Simulation summary

G0W0@r2SCAN (with r2SCAN's spin-orbit coupling added) run on tristrontium aluminate [I4/mmm] finished: calculated ΔEg (direct minus fundamental, SOC-corrected G0W0) = 0.16 eV
hybrid DFT (HSE06) run on InSbTe3 [R3m] finished: calculated minimum direct band gap = 0.87 eV
hybrid DFT (HSE06) run on LiCu7Sb8F48 [Fm-3m] finished: calculated bandgap = 0.63 eV
DFT (r2SCAN) run on half-Heusler ScNiBi [F-43m] finished: volumetric mass density = 8.67 g cm⁻³, E_compound − E_competing phases = -136 meV per atom, cohesive energy per atom = 4.36 eV atom⁻¹
DFT (r2SCAN) run on monoclinic SrBiO3 (remark: without LO-TO splitting) finished: highest optical phonon frequency at Γ = 556 1/cm
DFT (r2SCAN) run on MnPtZn2(011) surface [Pmmn] finished: surface energy γ = 1.37 J m-2
DFT (r2SCAN) run on BaAl2Si2 [I4/mmm], (103) surface finished: surface energy γ = 0.61 J m-2
DD-r2SCANH with spin-orbit coupling run on Ag5SbS4 [Cmc21] finished: excess of the smallest direct bandgap over the fundamental bandgap at the DD-r2SCANH level = 0.01 eV
RPBE run on PrGeBi(010) surface [Cmcm] finished: DFT (RPBE) adsorption energy for N* = -0.16 eV
r2SCAN, under hydrostatic pressure run on scheelite hafnium germanate finished: bulk modulus from hydrostatic compression = 235 GPa
DFT (r2SCAN) run on YNi3Sn2 [P6/mmm] finished: magnetization M = 0.00 μ_B/atom
HSE06 with spin-orbit coupling run on ZnTeO4 [P2/c] finished: offset of the lowest direct bandgap above the fundamental bandgap (HSE06 hybrid functional with spin–orbit interaction) = 0.32 eV, Eg(HSE06) − Eg(HSE06+SOC) = -0.01 eV
DFT (r2SCAN) run on Sr2La2O5 [Cmcm] finished: r2SCAN electronic dielectric constant = 3.86
hybrid HSE06, quasi-harmonic to first order run on In4As3P [Pmm2] finished: mean linear thermal expansivity αV/3 at room temperature from HSE06 = 5.3 10⁻⁶/K, mean linear thermal expansion coefficient from 300 to 1000 K calculated with HSE06 = 5.7 10⁻⁶/K, average Grüneisen parameter at room temperature (HSE06) = 0.68, HSE06 thermal pressure coefficient at room temperature = 0.95 MPa/K
DFT-PBEsol run on NiAs-type vanadium monophosphide finished: bulk modulus K = 187 GPa
SCAN run on calcium monoaluminate-II finished: magnetization M = 0.00 μ_B/atom
DFT (r2SCAN) run on LaMo6Se8 [R-3], (01-12) surface finished: E_vac − EF = 5.01 eV
the study of doping limits (r2SCAN+rVV10, against HSE06's band edges) run on ordered Mg0.8Cd0.2Te [P3m1] finished: EC − EF at the n-type doping limit = 0.206 eV
DFT (r2SCAN) run on FeCo4Ni8 [C2/m] finished: average volume per atom = 10.7 Å3/atom
DFT (r2SCAN) run on Zr4N3 [C2/m], Mn(i) defect finished: binding energy Eb of one inserted Mn atom = -4.13 eV, volume change on inserting one Mn atom = 12.7 Å³, difference in total cell magnetic moment (with minus without one interstitial Mn atom) = 0.00 Bohr magnetons
DFT (r2SCAN) run on LiBi [P4/mmm] finished: volumetric mass density = 7.50 g cm⁻³, E_compound − E_competing phases = 17 meV per atom, cohesive energy per atom = 2.33 eV atom⁻¹, Fermi-level density of states = 0.31 per eV per atom [experiment: density = 7.43 g/cm³ (tetragonal, X-ray)]
r2SCAN+rVV10, against HSE06's band edges run on Hg2Cd3SeS4 [I-4m2], Sn on S's site finished: EC − ED = 0.24 eV, depth of the defect's deepest level from the nearer band edge = 0.47 eV, defect PL peak position = 0.36 eV, classical capture barrier = 0.09 eV
DFT (r2SCAN) run on B1 zirconium(III) nitride, dilute Y solute finished: enthalpy of solution of Y = -2.65 eV, Y dissolution enthalpy under solute-saturated conditions = 0.22 eV, ΔV_rel(Y) = 4.1 Å³
DFT (r2SCAN) run on CaNi2Al [P63/mmc], (0001) surface, no spin finished: E_vac − EF = 2.11 eV
DFT (r2SCAN) run on Heusler Pd2TiSn [Fm-3m] finished: formation energy = -0.61 eV atom⁻¹
r2SCAN+rVV10 run on Cd2MnO4 [Pbam] finished: formation energy = -1.65 eV atom⁻¹
HSE06 with spin-orbit coupling where it matters, at 300 K run on Cd2SnSiP4 [I-4] finished: valence-band DOS effective mass md* from HSE06 = 0.82 m_e
DFT (r2SCAN) run on LaIr2P [P6222] finished: volumetric mass density = 12.23 g cm⁻³, E_compound − E_competing phases = -58 meV per atom, cohesive energy per atom = 6.49 eV atom⁻¹, Fermi-level density of states = 0.25 per eV per atom
r2SCAN+D4 run on Sb3TeS2 [P-3m1] finished: volumetric mass density = 5.52 g cm⁻³, E_compound − E_competing phases = 49 meV per atom, Fermi-level density of states = 0.03 per eV per atom
r2SCAN+U run on Ca4MnO5(001) surface [I4/m] finished: ionization potential = 3.40 eV
DFT (r2SCAN) run on Pr2Pt3(111) surface [Cmce] finished: surface energy γ = 1.23 J m-2
r2SCAN+rVV10 run on InAsTe2 [R-3m] finished: shear modulus μ = 26 GPa, Young modulus = 65 GPa